Relaxed structures from a DFT study of a regular Si-Si bond near the interface of SiO2 on Si(001) (model 2)

They can include metastable forms and reference structures, such as a clean host or a free molecule. Learned potentials proposed many of the starting structures, and made any amorphous part.

A reaction's end (H9NO84Si167), relaxed in r2SCAN:
261
Lattice="12.1738 0 0 0 12.1738 0 0.0833 -0.0539 29.9199" pbc="T T T"
H 12.124 8.181 0.054
Si 9.068 6.948 0.203
Si 7.033 10.751 0.544
Si 4.112 5.247 0.669
O 7.853 7.936 0.653
Si 0.937 0.413 0.823
O 8.602 5.577 0.927
H 3.531 1.231 1.113
Si 10.065 3.01 1.089
O 3.87 6.799 1.055
Si 11.165 7.754 1.088
O 2.046 11.423 1.138
Si 4.915 1.76 1.218
Si 0.03 4.095 1.215
Si 10.912 11.646 1.258
Si 7.32 8.839 1.937
O 2.989 9.099 1.881
Si 6.149 0.054 2.215
Si 8.736 4.59 2.229
Si 1.137 2.336 2.303
Si 4.74 3.757 2.372
Si 3.544 7.649 2.413
Si 2.515 10.563 2.45
Si 9.922 1.151 2.481
Si 12.057 6.066 2.46
Si 10.994 9.654 2.462
Si 6.743 4.268 3.535
Si 5.591 7.996 3.505
Si 7.933 0.658 3.637
Si 9.034 9.183 3.619
Si 4.354 11.493 3.615
Si 2.961 3.001 3.683
Si 1.799 6.672 3.702
Si 10.277 5.454 3.819
Si 0.639 10.218 3.824
Si 11.648 1.81 3.877
Si 6.133 6.121 4.897
Si 3.68 1.157 4.978
Si 7.311 2.473 4.993
Si 9.642 7.344 5.044
Si 4.941 9.709 5.016
Si 8.493 10.987 5.017
Si 2.394 4.834 5.052
Si 0.052 12.1 5.127
Si 10.973 3.652 5.16
Si 1.224 8.425 5.166
Si 4.294 5.471 6.31
Si 1.897 0.553 6.42
Si 5.491 1.821 6.353
Si 9.114 3.027 6.429
Si 7.861 6.696 6.406
Si 11.504 7.879 6.433
Si 3.106 9.084 6.403
Si 6.707 10.352 6.407
Si 10.339 11.53 6.402
Si 0.62 4.263 6.487
Si 6.098 0.002 7.743
Si 4.885 3.649 7.72
Si 3.683 7.261 7.748
Si 9.744 1.183 7.761
Si 1.253 2.389 7.773
Si 8.502 4.865 7.769
Si 12.145 6.08 7.819
Si 7.283 8.522 7.772
Si 10.941 9.719 7.781
Si 2.486 10.908 7.776
Si 7.929 0.57 9.111
Si 11.588 1.766 9.12
Si 3.071 3.025 9.118
Si 6.69 4.239 9.131
Si 1.835 6.704 9.124
Si 5.469 7.903 9.135
Si 9.114 9.11 9.129
Si 0.624 10.318 9.117
Si 4.295 11.557 9.125
Si 10.322 5.45 9.158
Si 3.666 1.188 10.497
Si 7.301 2.375 10.464
Si 10.95 3.586 10.468
Si 2.445 4.861 10.458
Si 6.098 6.086 10.486
Si 9.73 7.305 10.494
Si 1.226 8.521 10.513
Si 4.873 9.739 10.494
Si 8.534 10.936 10.498
Si 12.199 12.12 10.512
Si 9.125 2.948 11.821
Si 0.608 4.237 11.792
Si 4.267 5.473 11.826
Si 6.702 10.344 11.844
Si 1.857 0.545 11.884
Si 5.497 1.768 11.856
Si 7.917 6.714 11.857
Si 11.546 7.92 11.863
Si 3.047 9.17 11.871
Si 10.373 11.491 11.88
Si 1.254 2.428 13.144
Si 8.512 4.813 13.103
Si 12.133 6.051 13.14
Si 9.727 1.127 13.222
Si 4.916 3.632 13.156
Si 3.665 7.321 13.159
Si 7.352 8.577 13.229
Si 10.99 9.708 13.33
Si 6.035 12.101 13.258
Si 2.423 10.92 13.358
Si 1.775 6.751 14.419
Si 11.61 1.797 14.478
Si 3.109 3 14.484
Si 6.737 4.258 14.517
Si 10.283 5.415 14.479
Si 5.509 7.941 14.512
Si 7.874 0.488 14.587
Si 9.145 9.144 14.708
Si 4.269 11.477 14.748
Si 0.611 10.281 14.788
Si 2.582 4.953 15.638
Si 7.389 2.42 15.819
Si 10.978 3.602 15.829
Si 6.329 6.18 15.82
Si 9.389 7.095 15.878
Si 12.175 0.108 15.999
Si 3.681 1.255 15.971
Si 1 8.268 16.063
Si 4.823 9.54 16.115
Si 8.488 10.956 16.154
O 7.851 6.616 16.445
Si 0.701 4.453 16.93
Si 4.196 6.026 17.028
Si 10.124 0.237 17.216
Si 5.58 1.985 17.2
Si 9.32 2.507 17.172
Si 3.13 8.209 17.265
Si 1.811 0.852 17.353
Si 11.258 7.034 17.402
Si 6.719 9.962 17.53
O 0.24 5.875 17.639
O 5.324 3.339 18.069
H 9.989 4.861 18.241
H 2.19 11.882 18.221
O 6.096 0.887 18.281
Si 1.483 2.946 18.496
N 10.113 5.8 18.605
O 11.295 8.092 18.645
O 9.013 3.165 18.687
Si 4.257 4.388 18.693
H 9.189 6.15 18.848
O 2.991 8.537 18.882
Si 6.056 11.626 19.011
O 2.903 3.554 19.055
O 9.933 10.242 19.194
Si 7.194 8.462 19.397
Si 10.536 11.727 19.401
H 10.633 5.701 19.476
O 6.274 7.104 19.48
O 8.775 8.011 19.607
Si 10.232 8.747 19.648
O 4.569 11.434 19.637
O 0.438 2.929 19.75
O 12.104 11.737 19.866
O 4.866 4.935 20.092
O 7.142 11.656 20.225
Si 8.849 3.129 20.308
Si 2.943 8.357 20.486
Si 5.37 6.368 20.635
H 6.814 9.235 20.6
O 9.7 0.141 20.664
O 7.858 1.939 20.736
O 2.364 0.071 20.833
O 8.204 4.482 20.947
O 10.309 2.926 20.965
O 4.072 7.285 20.975
O 1.445 7.956 20.959
Si 3.687 11.303 20.98
Si 8.152 0.389 21.088
O 10.98 8.774 21.071
Si 0.785 -0.032 21.195
Si 11.899 2.775 21.183
O 3.264 9.767 21.191
O 0.191 1.351 21.787
O 11.701 6.432 21.798
Si 12.213 7.971 21.758
O 6.308 6.021 21.921
O 0.144 3.91 22.236
O 4.591 11.722 22.245
Si 7.321 4.804 22.295
O 0.672 11.007 22.315
H 7.981 0.116 22.516
O 6.549 3.456 22.762
Si 12.014 5.324 22.929
O 0.163 8.657 23.229
O 8.261 5.237 23.548
Si 0.066 10.241 23.586
O 1.152 5.819 23.707
Si 4.613 0.022 23.784
O 4.964 1.591 23.761
O 10.719 10.766 23.789
O 10.818 5.31 23.995
Si 6.105 2.662 24.104
O 3.153 11.929 24.428
Si 9.426 4.802 24.595
O 5.724 11.421 24.648
O 9.553 3.188 24.714
O 7.336 1.871 24.816
O 8.215 10.641 24.777
O 0.964 10.543 24.904
O 3.238 5.237 25.003
O 5.616 6.356 24.965
O 6.319 8.891 24.95
Si 9.733 11.108 25.027
O 5.487 3.75 25.114
O 9.665 0.551 25.223
Si 1.653 5.421 25.179
Si 8.838 1.931 25.434
Si 6.735 10.398 25.358
Si 4.739 5.109 25.511
Si 2.399 11.005 25.511
O 0.972 3.992 25.587
Si 6.05 7.613 25.884
O 3.313 9.725 25.89
O 9.193 5.472 26.052
O 1.283 6.632 26.194
O 10.321 10.196 26.222
O 2.925 2.494 26.515
Si 1.385 2.927 26.748
O 7.385 7.265 26.726
O 0.463 1.569 26.812
O 4.856 7.917 26.929
O 2.177 11.784 26.907
O 8.776 2.245 27.015
O 6.684 10.534 26.989
O 4.715 5.173 27.128
H 3.626 2.63 27.162
Si 8.276 6.032 27.266
Si 3.734 9.009 27.291
O 12.025 8.512 27.493
Si 1.097 7.439 27.589
Si 11.139 9.887 27.57
Si 0.912 0.25 27.678
O 7.296 4.822 27.741
O 12.021 11.221 27.849
O 2.429 8.306 27.933
O 5.429 2.921 28.075
O 1.157 3.708 28.128
Si 5.765 4.514 28.15
O 5.516 0.299 28.261
O 4.423 10.062 28.323
Si 5.842 10.871 28.364
O 9.283 0.159 28.489
Si 8.88 1.729 28.529
O 9.155 6.583 28.515
O 0.926 6.285 28.731
O 10.012 9.796 28.756
Si 5.867 1.681 29.04
O 1.27 0.764 29.175
O 7.461 1.835 29.29
Si 1.318 4.791 29.294
O 9.885 2.651 29.395
O 5.499 5.123 29.614
Si 9.396 11.102 29.581
O 2.888 4.722 29.751

A reaction's end (H9NO84Si167), relaxed in r2SCAN:
261
Lattice="12.1738 0 0 0 12.1738 0 0.0833 -0.0539 29.9199" pbc="T T T"
H 12.111 8.164 0.065
Si 9.062 6.94 0.222
Si 7.029 10.74 0.548
Si 4.1 5.231 0.671
O 7.842 7.924 0.666
Si 0.929 0.4 0.828
O 8.592 5.566 0.938
H 3.524 1.221 1.106
Si 10.059 2.998 1.101
O 3.838 6.779 1.061
Si 11.155 7.743 1.104
O 2.036 11.409 1.147
Si 4.909 1.75 1.221
Si 0.021 4.087 1.228
Si 10.904 11.634 1.267
Si 7.305 8.83 1.945
O 2.971 9.082 1.891
Si 6.138 0.042 2.219
Si 8.724 4.577 2.239
Si 1.126 2.323 2.31
Si 4.728 3.744 2.377
Si 3.525 7.632 2.419
Si 9.911 1.138 2.49
Si 12.043 6.054 2.475
Si 10.982 9.644 2.473
Si 2.502 10.549 2.459
Si 6.729 4.257 3.544
Si 5.574 7.981 3.508
Si 7.918 0.648 3.643
Si 9.02 9.173 3.627
Si 4.342 11.48 3.619
Si 2.949 2.989 3.69
Si 1.783 6.657 3.715
Si 10.261 5.441 3.831
Si 0.625 10.207 3.834
Si 11.636 1.797 3.885
Si 6.115 6.11 4.905
Si 3.666 1.144 4.985
Si 7.296 2.461 5.002
Si 4.922 9.693 5.019
Si 8.476 10.978 5.022
Si 2.376 4.818 5.063
Si 9.622 7.333 5.051
Si 0.036 12.088 5.136
Si 10.957 3.637 5.169
Si 1.204 8.411 5.174
Si 4.275 5.461 6.319
Si 1.881 0.542 6.426
Si 5.475 1.809 6.361
Si 9.098 3.014 6.44
Si 7.841 6.687 6.415
Si 11.482 7.869 6.439
Si 3.085 9.071 6.407
Si 6.688 10.336 6.407
Si 10.319 11.523 6.408
Si 0.601 4.247 6.499
Si 4.864 3.638 7.726
Si 6.081 12.157 7.744
Si 9.727 1.17 7.775
Si 1.231 2.371 7.785
Si 8.484 4.855 7.776
Si 12.122 6.069 7.824
Si 3.659 7.253 7.755
Si 7.263 8.514 7.78
Si 10.912 9.71 7.785
Si 2.462 10.893 7.779
Si 7.91 0.544 9.117
Si 11.569 1.75 9.144
Si 3.047 3.015 9.125
Si 6.671 4.226 9.134
Si 1.807 6.7 9.13
Si 5.445 7.898 9.14
Si 9.092 9.1 9.142
Si 0.592 10.317 9.115
Si 4.275 11.539 9.12
Si 10.302 5.441 9.168
Si 3.642 1.166 10.486
Si 7.272 2.35 10.456
Si 10.931 3.582 10.481
Si 2.412 4.855 10.46
Si 6.077 6.078 10.482
Si 9.708 7.296 10.506
Si 1.187 8.526 10.507
Si 4.855 9.735 10.505
Si 8.521 10.92 10.523
Si 12.171 12.097 10.541
Si 5.467 1.735 11.843
Si 9.097 2.913 11.805
Si 0.58 4.249 11.817
Si 4.243 5.465 11.811
Si 1.844 0.541 11.888
Si 7.89 6.701 11.859
Si 11.519 7.926 11.876
Si 3.001 9.186 11.852
Si 6.687 10.331 11.866
Si 10.354 11.457 11.933
Si 1.232 2.423 13.143
Si 4.861 3.596 13.12
Si 8.448 4.763 13.066
Si 3.605 7.327 13.107
Si 9.712 1.121 13.241
Si 12.088 6.071 13.166
Si 7.325 8.556 13.252
Si 6.031 12.098 13.277
Si 10.956 9.662 13.407
Si 2.415 10.927 13.372
Si 10.206 5.378 14.432
Si 1.769 6.763 14.427
Si 11.602 1.798 14.486
Si 3.074 3.003 14.485
Si 6.668 4.196 14.471
Si 5.423 7.946 14.457
Si 7.869 0.497 14.618
Si 9.091 9.099 14.801
Si 0.615 10.308 14.823
Si 4.272 11.476 14.77
Si 2.533 4.953 15.651
Si 6.113 6.113 15.698
Si 10.992 3.63 15.808
H 11.055 7.479 15.767
Si 7.389 2.435 15.85
Si 9.145 6.931 15.854
Si 12.165 0.137 16.041
Si 3.673 1.27 15.967
Si 1.316 8.383 16.092
Si 4.935 9.556 16.13
Si 8.508 10.987 16.2
O 7.578 6.59 16.323
Si 0.677 4.495 16.981
Si 4.148 6.002 17.031
Si 5.566 1.989 17.205
Si 9.35 2.614 17.18
Si 11.653 7.285 17.183
Si 10.12 0.295 17.274
Si 3.33 8.251 17.31
Si 1.815 0.89 17.365
N 9.903 6.447 17.427
H 9.923 5.431 17.485
Si 6.792 9.972 17.574
O 0.261 5.93 17.7
O 5.329 3.333 18.093
H 9.37 6.746 18.243
H 2.187 11.925 18.244
O 6.024 0.852 18.263
O 11.297 8.368 18.351
Si 1.492 2.975 18.525
O 9.151 3.434 18.631
Si 4.276 4.398 18.712
O 3.108 8.551 18.921
Si 6.04 11.62 19.041
O 2.914 3.583 19.077
O 9.834 10.28 19.318
Si 7.311 8.447 19.413
O 6.342 7.131 19.534
O 8.891 7.933 19.518
Si 10.3 8.772 19.541
Si 10.485 11.754 19.464
O 4.553 11.378 19.65
O 0.48 2.918 19.794
O 12.062 11.733 19.894
O 4.903 4.966 20.092
Si 8.915 3.256 20.235
O 7.093 11.738 20.277
O 7.878 2.045 20.47
Si 3.01 8.346 20.521
H 7.057 9.246 20.631
O 9.664 0.202 20.719
Si 5.432 6.378 20.669
O 2.347 0.061 20.82
O 1.526 7.866 20.95
O 11.118 8.697 20.912
Si 8.111 0.55 21.043
O 10.323 2.929 20.953
O 8.271 4.548 20.977
O 4.155 7.31 21.032
Si 3.668 11.295 20.995
Si 0.772 -0.035 21.205
Si 11.906 2.772 21.209
O 3.244 9.763 21.248
Si 0.103 7.912 21.717
O 0.178 1.34 21.809
O 11.733 6.397 21.812
O 6.336 5.999 21.965
O 4.572 11.747 22.247
O 0.145 3.878 22.292
Si 7.372 4.797 22.322
O 0.683 11.004 22.322
H 7.897 0.458 22.489
O 6.63 3.413 22.753
Si 12.031 5.308 22.957
O 0.174 8.638 23.173
O 8.277 5.225 23.6
Si 0.079 10.209 23.573
O 1.175 5.803 23.726
Si 4.616 0.027 23.791
O 4.989 1.591 23.776
O 10.731 10.726 23.794
O 10.839 5.314 24.03
Si 6.149 2.649 24.104
O 3.16 11.93 24.445
Si 9.455 4.787 24.63
O 5.728 11.408 24.639
O 9.587 3.172 24.733
O 7.365 1.853 24.835
O 8.223 10.647 24.774
O 0.983 10.496 24.893
O 3.259 5.203 25.012
O 5.619 6.364 24.961
O 6.341 8.885 24.959
Si 9.748 11.089 25.029
O 5.535 3.758 25.093
O 9.699 0.533 25.23
Si 1.676 5.398 25.194
Si 8.87 1.912 25.445
Si 6.745 10.397 25.358
Si 4.766 5.101 25.505
Si 2.406 10.983 25.51
O 0.993 3.971 25.6
Si 6.066 7.607 25.89
O 3.333 9.711 25.889
O 9.223 5.446 26.092
O 1.308 6.608 26.212
O 10.321 10.17 26.227
O 2.925 2.461 26.578
O 7.4 7.243 26.726
O 0.465 1.549 26.817
Si 1.384 2.909 26.77
O 4.877 7.913 26.942
O 2.166 11.751 26.909
O 8.799 2.226 27.026
O 6.69 10.538 26.989
O 4.742 5.164 27.122
H 3.63 2.658 27.205
Si 8.29 6.018 27.286
Si 3.747 8.999 27.294
O 12.034 8.496 27.501
Si 1.11 7.426 27.599
Si 11.139 9.866 27.577
Si 0.91 0.229 27.682
O 7.313 4.811 27.772
O 2.442 8.297 27.937
O 12.013 11.206 27.857
O 5.435 2.917 28.085
O 1.121 3.697 28.141
Si 5.777 4.509 28.162
O 5.517 0.294 28.265
O 4.429 10.058 28.326
Si 5.846 10.868 28.364
O 9.28 0.14 28.498
Si 8.886 1.712 28.54
O 9.161 6.583 28.534
O 0.936 6.279 28.748
O 10.012 9.777 28.764
Si 5.871 1.674 29.046
O 1.267 0.745 29.179
O 7.465 1.825 29.296
Si 1.31 4.779 29.305
O 9.89 2.632 29.409
O 5.491 5.122 29.621
Si 9.394 11.082 29.587
O 2.885 4.691 29.746

A reaction's end (H9NO84Si167), relaxed in r2SCAN:
261
Lattice="12.1738 0 0 0 12.1738 0 0.0833 -0.0539 29.9199" pbc="T T T"
H 12.113 8.195 0.052
Si 9.06 6.95 0.197
Si 7.017 10.746 0.535
Si 4.101 5.243 0.665
O 7.842 7.932 0.651
Si 0.923 0.406 0.808
O 8.598 5.575 0.916
O 3.854 6.796 1.044
H 3.514 1.227 1.112
Si 10.055 3.007 1.082
Si 11.155 7.756 1.081
O 2.035 11.42 1.126
Si 4.899 1.756 1.21
Si 0.017 4.091 1.218
Si 10.899 11.64 1.247
Si 7.307 8.84 1.929
O 2.978 9.098 1.868
Si 6.138 0.053 2.202
Si 8.727 4.589 2.219
Si 1.126 2.329 2.29
Si 4.728 3.753 2.363
Si 3.532 7.649 2.399
Si 2.505 10.562 2.437
Si 9.913 1.147 2.47
Si 12.047 6.068 2.451
Si 10.983 9.654 2.455
Si 6.732 4.269 3.519
Si 5.58 7.997 3.489
Si 7.922 0.66 3.622
Si 9.022 9.186 3.607
Si 4.345 11.494 3.599
Si 2.949 3 3.67
Si 1.789 6.674 3.688
Si 10.266 5.457 3.807
Si 0.629 10.221 3.812
Si 11.639 1.809 3.864
Si 6.123 6.123 4.878
Si 3.672 1.159 4.961
Si 7.304 2.476 4.975
Si 2.385 4.836 5.034
Si 9.632 7.348 5.028
Si 4.933 9.711 4.997
Si 8.486 10.992 5.001
Si 10.966 3.654 5.142
Si 0.043 12.104 5.114
Si 1.216 8.428 5.15
Si 5.482 1.827 6.332
Si 4.286 5.476 6.287
Si 1.889 0.561 6.402
Si 9.107 3.032 6.409
Si 7.85 6.7 6.385
Si 11.495 7.885 6.413
Si 3.099 9.091 6.383
Si 6.699 10.357 6.385
Si 10.33 11.536 6.385
Si 0.612 4.269 6.468
Si 6.094 0.009 7.717
Si 9.736 1.191 7.742
Si 4.878 3.657 7.695
Si 8.495 4.872 7.745
Si 3.675 7.268 7.721
Si 7.276 8.528 7.746
Si 1.248 2.398 7.752
Si 12.137 6.088 7.798
Si 10.935 9.725 7.761
Si 2.481 10.917 7.753
Si 7.919 0.58 9.089
Si 11.582 1.776 9.097
Si 3.066 3.038 9.095
Si 6.684 4.246 9.104
Si 10.314 5.459 9.133
Si 1.83 6.714 9.097
Si 5.461 7.911 9.105
Si 9.105 9.117 9.101
Si 0.621 10.329 9.091
Si 4.291 11.569 9.096
Si 7.289 2.386 10.442
Si 10.941 3.598 10.44
Si 2.441 4.877 10.432
Si 3.671 1.202 10.465
Si 6.097 6.097 10.451
Si 9.724 7.316 10.467
Si 1.226 8.533 10.484
Si 4.868 9.749 10.46
Si 8.525 10.942 10.466
Si 12.197 12.131 10.485
Si 1.864 0.564 11.845
Si 5.485 1.789 11.841
Si 9.117 2.955 11.79
Si 0.6 4.252 11.758
Si 4.272 5.488 11.793
Si 7.909 6.727 11.825
Si 11.545 7.938 11.827
Si 3.048 9.184 11.84
Si 6.691 10.358 11.809
Si 10.365 11.498 11.841
Si 1.253 2.442 13.1
Si 4.903 3.66 13.142
Si 8.502 4.823 13.063
Si 12.124 6.07 13.102
Si 3.695 7.342 13.125
Si 9.715 1.126 13.182
Si 7.348 8.596 13.19
Si 6.028 12.113 13.226
Si 10.981 9.719 13.296
Si 2.438 10.943 13.319
Si 11.613 1.785 14.41
Si 10.277 5.414 14.434
Si 1.801 6.743 14.351
Si 3.08 3.045 14.462
Si 6.739 4.268 14.492
Si 5.524 7.97 14.503
Si 7.868 0.487 14.551
Si 9.132 9.155 14.67
Si 0.607 10.347 14.73
Si 4.266 11.509 14.726
Si 10.977 3.582 15.737
Si 2.555 4.99 15.658
Si 7.389 2.417 15.776
Si 6.358 6.201 15.794
Si 9.405 7.104 15.831
Si 3.66 1.298 15.927
Si 1.167 8.358 15.944
Si 12.17 0.138 15.979
Si 4.868 9.592 16.11
Si 8.493 10.965 16.127
O 7.88 6.639 16.421
Si 0.623 4.478 16.9
Si 4.223 6.053 17.006
Si 5.561 2.012 17.144
Si 9.336 2.534 17.095
Si 11.49 7.303 17.089
Si 10.123 0.24 17.19
Si 1.8 0.915 17.323
Si 3.213 8.241 17.268
O 12.122 5.854 17.56
Si 6.749 9.999 17.552
O 5.321 3.376 18
O 5.977 0.883 18.218
H 2.185 11.962 18.211
Si 1.466 3.011 18.49
O 9.059 3.241 18.53
O 11.305 8.071 18.509
Si 4.277 4.418 18.665
O 2.982 8.544 18.873
O 2.904 3.61 19.002
H 10.82 5.009 19.038
Si 6.063 11.676 19.034
O 9.915 10.202 19.184
H 9.397 5.785 19.27
O 8.815 7.888 19.413
Si 7.256 8.448 19.372
Si 10.51 11.701 19.379
Si 10.235 8.68 19.534
O 6.257 7.164 19.565
O 4.586 11.37 19.645
N 10.057 5.139 19.696
O 0.477 2.979 19.779
O 12.085 11.694 19.836
O 4.897 4.941 20.062
Si 9.038 3.472 20.18
O 7.115 11.87 20.245
O 8.002 2.181 20.482
H 10.44 5.625 20.506
Si 2.922 8.338 20.48
O 9.688 0.167 20.608
H 7.075 9.287 20.579
Si 5.35 6.365 20.675
O 2.353 0.013 20.791
O 1.415 7.94 20.918
Si 8.183 0.679 20.982
O 10.348 2.904 21.008
O 8.131 4.566 21.044
O 4.013 7.241 20.97
O 10.946 8.635 20.972
Si 3.684 11.267 20.976
Si 11.926 2.762 21.209
O 3.26 9.731 21.205
Si 0.775 12.101 21.16
Si 12.188 7.918 21.722
O 0.227 1.32 21.758
O 11.73 6.365 21.809
O 6.199 6.001 22.009
O 4.565 11.714 22.245
O 0.201 3.861 22.299
O 0.646 10.971 22.285
H 8.007 0.521 22.432
Si 7.24 4.786 22.361
O 6.487 3.412 22.791
Si 12.013 5.273 22.968
O 0.096 8.63 23.178
O 8.155 5.21 23.646
Si 12.205 10.211 23.555
Si 4.577 -0.006 23.789
O 4.907 1.565 23.809
O 1.112 5.827 23.765
O 10.694 10.752 23.776
O 10.754 5.267 23.957
Si 6.062 2.627 24.138
O 3.115 11.877 24.415
Si 9.381 4.769 24.611
O 9.517 3.157 24.723
O 5.689 11.39 24.65
O 8.191 10.618 24.76
O 7.292 1.835 24.851
O 0.935 10.481 24.877
O 3.213 5.203 25.027
O 5.579 6.342 24.978
O 6.296 8.869 24.951
Si 9.707 11.086 25.017
O 9.636 0.524 25.238
O 5.46 3.724 25.152
Si 1.635 5.408 25.219
Si 6.715 10.377 25.35
Si 8.803 1.901 25.442
Si 4.717 5.09 25.53
Si 2.36 10.956 25.497
O 0.944 3.982 25.613
Si 6.032 7.595 25.89
O 3.279 9.684 25.894
O 9.213 5.446 26.078
O 1.285 6.621 26.234
O 10.298 10.165 26.209
O 2.889 2.45 26.552
O 7.379 7.244 26.712
O 0.429 1.556 26.813
Si 1.355 2.909 26.767
O 2.127 11.747 26.884
O 8.752 2.231 27.022
O 4.853 7.911 26.952
O 6.674 10.519 26.983
O 4.698 5.17 27.147
H 3.605 2.653 27.164
Si 8.274 6.02 27.266
Si 3.719 8.996 27.302
O 12.013 8.506 27.505
Si 1.087 7.436 27.619
Si 11.111 9.872 27.564
Si 0.88 0.23 27.666
O 7.291 4.816 27.75
O 11.978 11.214 27.847
O 2.421 8.299 27.967
O 5.424 2.918 28.077
O 1.128 3.696 28.144
Si 5.761 4.51 28.157
O 5.516 0.295 28.251
O 4.406 10.069 28.316
Si 5.831 10.866 28.352
O 9.263 0.15 28.491
Si 8.864 1.721 28.534
O 9.148 6.589 28.512
O 9.982 9.782 28.75
O 0.909 6.281 28.759
Si 5.859 1.675 29.036
O 1.256 0.746 29.159
O 7.45 1.83 29.306
Si 1.305 4.782 29.304
O 9.876 2.643 29.391
O 5.496 5.117 29.623
Si 9.377 11.09 29.576
O 2.879 4.71 29.747
